Simulation summary

## C-type Y$_{2}$O$_{3}$, H–N complex (H$_\text{i}$–N$_\text{O}$), charge 0, C1 symmetry, atom: the defect's N, with 1 H and 4 Y as neighbours
r2SCAN results
single-atom (Einstein) wavenumber (stiffest axis, with all other atoms held): 922 cm-1
single-atom (Einstein) wavenumber (middle axis, with all other atoms held): 532 cm-1
single-atom (Einstein) wavenumber (softest axis, with all other atoms held): 413 cm-1

## α-Al2O3 (R-3c), C on Al's site next to Si on Al's site, charge -1, C1 symmetry, atom: the defect's C, with 2 O and 1 Si as neighbours
r2SCAN results
single-atom (Einstein) wavenumber (stiffest axis, with all other atoms held): 1018 cm-1
single-atom (Einstein) wavenumber (middle axis, with all other atoms held): 762 cm-1
single-atom (Einstein) wavenumber (softest axis, with all other atoms held): 636 cm-1

## α-quartz SiO2 (P3221), Al on Si's site next to S on O's site, charge +1, C1 symmetry, atom: the defect's Al, with 4 O as neighbours
PBEsol at r²SCAN's lattice results
remark: the structure may be metastable in r2SCAN
single-atom (Einstein) wavenumber (stiffest axis, with all other atoms held): 632 cm-1

## wurtzite GaN (P6$_{3}$mc), Zn–F complex (Zn$_\text{Ga}$–F$_\text{N}$), charge +1, Cs symmetry, atom: the defect's F, with 3 Ga and 1 Zn as neighbours
PBEsol at r²SCAN's lattice results
single-atom (Einstein) wavenumber (stiffest axis, with all other atoms held): 259 cm-1

## beta-Ga2O3 (C2/m), Li on Ga's site next to Si on Ga's site, charge 0, at a 4-fold site of Ga, C1 symmetry, atom: the defect's Si, with 4 O as neighbours
r2SCAN results
single-atom (Einstein) wavenumber (stiffest axis, with all other atoms held): 698 cm-1
single-atom (Einstein) wavenumber (middle axis, with all other atoms held): 614 cm-1
single-atom (Einstein) wavenumber (softest axis, with all other atoms held): 590 cm-1

## ferroelectric orthorhombic HfO$_{2}$, Sc–N complex (Sc$_\text{Hf}$–N$_\text{O}$), charge 0, at a 3-fold site of O, C1 symmetry, atom: the defect's N, with 1 O, 3 Hf and 1 Sc as neighbours
r2SCAN results
single-atom (Einstein) wavenumber (stiffest axis, with all other atoms held): 676 cm-1
single-atom (Einstein) wavenumber (middle axis, with all other atoms held): 568 cm-1
single-atom (Einstein) wavenumber (softest axis, with all other atoms held): 408 cm-1

## molybdenite (MoS$_{2}$) (P6$_{3}$/mmc), O–Nb complex (O$_\text{S}$–Nb$_\text{Mo}$), 2H polytype, at the measured lattice, charge -1, Cs symmetry, atom: the defect's O, with 2 Mo and 1 Nb as neighbours
r2SCAN results
single-atom (Einstein) wavenumber (stiffest axis, with all other atoms held): 516 cm-1
single-atom (Einstein) wavenumber (middle axis, with all other atoms held): 468 cm-1
single-atom (Einstein) wavenumber (softest axis, with all other atoms held): 465 cm-1

## hexagonal BN, vacancy–C complex (V$_\text{B}$–C$_\text{B}$), at the measured lattice, charge 0, Cs symmetry, atom: the defect's C, with 3 N as neighbours
r2SCAN results
single-atom (Einstein) wavenumber (stiffest axis, with all other atoms held): 1246 cm-1
single-atom (Einstein) wavenumber (middle axis, with all other atoms held): 1082 cm-1
single-atom (Einstein) wavenumber (softest axis, with all other atoms held): 681 cm-1

## alpha-quartz GeO$_{2}$, H–vacancy complex (H$_\text{i}$–V$_\text{Ge}$), charge 0, C1 symmetry, atom: the defect's O, with 1 O and 1 Ge as neighbours
r2SCAN results
single-atom (Einstein) wavenumber (stiffest axis, with all other atoms held): 686 cm-1
single-atom (Einstein) wavenumber (middle axis, with all other atoms held): 542 cm-1
single-atom (Einstein) wavenumber (softest axis, with all other atoms held): 177 cm-1

## zinc-blende ZnSe (F-43m), Li on Zn's site next to Li on Zn's site, charge 0, Cs symmetry, atom: the defect's Li with the shorter distance to its nearest Se, with 4 Se as neighbours
r2SCAN results
single-atom (Einstein) wavenumber (stiffest axis, with all other atoms held): 490 cm-1
single-atom (Einstein) wavenumber (middle axis, with all other atoms held): 414 cm-1
single-atom (Einstein) wavenumber (softest axis, with all other atoms held): 180 cm-1

## cubic ZnTe, H interstitial, charge +1, C3v symmetry, atom: the defect's H, with 1 Te and 1 Zn as neighbours
r2SCAN results
single-atom (Einstein) wavenumber (stiffest axis, with all other atoms held): 1934 cm-1
single-atom (Einstein) wavenumber (middle axis, with all other atoms held): 314 cm-1
single-atom (Einstein) wavenumber (softest axis, with all other atoms held): 310 cm-1

## w-AlN, Be–B complex (Be$_\text{Al}$–B$_\text{Al}$), charge 0, C1 symmetry, atom: the defect's Be, with 3 N as neighbours
r2SCAN results
single-atom (Einstein) wavenumber (stiffest axis, with all other atoms held): 673 cm-1
single-atom (Einstein) wavenumber (middle axis, with all other atoms held): 661 cm-1
single-atom (Einstein) wavenumber (softest axis, with all other atoms held): 509 cm-1